Computed values

Q: What does SevenNet-0 (machine-learned potential) give for a neutral vacancy on the copper sublattice (V_Cu) (4-fold site) in Ca3 Cu3 Zn8 (No. 12) (pure-element reservoirs, 28-atom supercell)?
A: The E_form is 0.44 eV.

Task: estimate the DFT (r2SCAN) result for a neutral native lanthanum interstitial (La_i) in F6 In1 La1 (No. 225) (pure-element reservoirs, 32-atom supercell).
Answer: E_form -0.03 eV

Q: What does DFT (r2SCAN) give for a neutral hydrogen interstitial defect (H_i) in Ge1 La5 Se4 (No. 87) (pure-element reservoirs, 30-atom supercell)?
A: The E_form is -0.01 eV.

Task: estimate the DFT (PBEsol) result for a neutral vacancy on the antimony sublattice (V_Sb) in Bi1 Sb2 Sc4 (No. 122) (pure-element reservoirs, 28-atom supercell).
Answer: E_form 3.71 eV

Q: What does r²SCAN+D3(BJ)-ATM give for a neutral vacancy on the magnesium sublattice (V_Mg) in Ca5 Mg1 (No. 123) (24-site supercell, μ_Ca at the Ca-rich limit)?
A: The E_form is 0.75 eV.

Q: What does MACE-MPA-0+D3(BJ) (machine-learned potential) give for a neutral Cu interstitial in MgZrSi2O7 (C2) (33-atom cell, from the pure elements)?
A: The E_form is 2.68 eV.

Task: estimate the hybrid DFT (HSE06) result for a neutral vacancy on the oxygen sublattice (V_O) (site 4 of 7) in Cd1 Mg3 O7 Zn3 (No. 8) (pure-element reservoirs, 28-atom supercell) (remark: doubtful: it includes the strain energy of another functional's geometry).
Answer: E_form 3.21 eV

Task: estimate the BLYP result for a neutral vacancy on the calcium sublattice (V_Ca) in As2 Ca1 O8 Sn1 (No. 12) (pure-element reservoirs, 48-atom supercell) (remark: doubtful: it includes the strain energy of another functional's geometry).
Answer: E_form 10.69 eV

Task: estimate the DFT (PBEsol) result for a neutral vacancy on the scandium sublattice (V_Sc) (site 2 of 3) in Ga1 Rh6 Sc5 (No. 71) (pure-element reservoirs, 24-atom supercell).
Answer: E_form 3.57 eV

Task: estimate the MS2 result for neutral aluminum on the niobium site (Al_Nb) (site 3 of 3) in Al2 C2 Cr1 Nb3 (No. 156) (pure-element reservoirs, 32-atom supercell) (remark: doubtful: it includes the strain energy of another functional's geometry).
Answer: E_form 1.49 eV

Task: estimate the r²SCAN+rVV10 result for a neutral native chlorine interstitial (Cl_i) in Cl3 H2 I1 La2 (No. 156) (pure-element reservoirs, 32-atom supercell) (remark: doubtful: it includes the strain energy of another functional's geometry).
Answer: E_form 1.30 eV

Q: What does SevenNet-0 (machine-learned potential) give for a neutral vacancy on the oxygen sublattice (V_O) (4-fold site) in Ca1 O3 Pd1 (No. 63) (pure-element reservoirs, 30-atom supercell)?
A: The E_form is 1.43 eV.

Task: estimate the DFT (PBEsol) result for a neutral S vacancy (next to 2 Sn and 1 W) in a sheet of TaW2SnS8 (36-atom cell, from the pure elements).
Answer: E_form 0.74 eV

Task: estimate the PET-OMat-S (machine-learned potential) result for a neutral nitrogen interstitial defect (N_i) in C5 Hf1 Ta5 (No. 12) (pure-element reservoirs, 33-atom supercell).
Answer: E_form -1.54 eV

Q: What does PET-MAD-S 1.6 (machine-learned potential) give for neutral zinc on the tantalum site (Zn_Ta) in Cu2 Ta1 Zn3 (No. 123) (pure-element reservoirs, 24-atom supercell)?
A: The E_form is 0.31 eV.

Task: estimate the DFT (PBEsol) result for a neutral Al-on-Sr antisite (16-fold site) in Sr3Pd7Al2 (C2/m) (36-atom cell, from the pure elements).
Answer: E_form 1.24 eV

Q: What does r²SCAN+rVV10 give for a neutral Ta-on-Nb antisite in Ta2NbRh2Co7 (P4mm) (48-atom cell, from the pure elements)?
A: The E_form is -0.29 eV.

Q: What does DFT (r2SCAN) give for a neutral vacancy on the tantalum sublattice (V_Ta) (site 1 of 2) in C3 Hf1 Nb1 Ta1 (No. 156) (pure-element reservoirs, 48-atom supercell)?
A: The E_form is 5.53 eV.

Q: What does hybrid DFT (HSE06) give for a neutral native zinc interstitial (Zn_i) in La6 Rh1 Zn2 (No. 189) (pure-element reservoirs, 27-atom supercell) (remark: doubtful: it includes the strain energy of another functional's geometry)?
A: The E_form is -0.41 eV.

Task: estimate the rMS-RPBEl result for neutral aluminum on the indium site (Al_In) (site 3 of 4) in Al1 As1 In2 P2 (No. 156) (pure-element reservoirs, 48-atom supercell) (remark: doubtful: it includes the strain energy of another functional's geometry).
Answer: E_form -0.90 eV

Task: estimate the hybrid DFT (HSE06) result for a neutral hydrogen interstitial defect (H_i) in B1 Ga1 In1 P3 (No. 8) (pure-element reservoirs, 36-atom supercell) (remark: doubtful: it includes the strain energy of another functional's geometry).
Answer: E_form 0.62 eV

Task: estimate the DFT (r2SCAN) result for a neutral vacancy on the oxygen sublattice (V_O) (site 1 of 2) in Ag1 Bi2 O6 Ru1 (No. 146) (pure-element reservoirs, 30-atom supercell).
Answer: E_form 2.96 eV

Task: estimate the DFT (r2SCAN) result for a neutral O interstitial in CrAu5 (Cmmm) (24-atom cell, Au-rich) (remark: doubtful).
Answer: E_form 0.88 eV

Q: What does DFT (PBEsol) give for a neutral F vacancy in Li2CrO2F (P-3m1) (24-atom cell, from the pure elements) (remark: not the ground state)?
A: The E_form is 6.59 eV.